DFT results

Task: estimate the r2SCAN+rVV10 result for RbYSe2 in R-3m.
Answer: electron mass m* in the basal (ab) plane 0.48 m_e and me* along c 0.70 m_e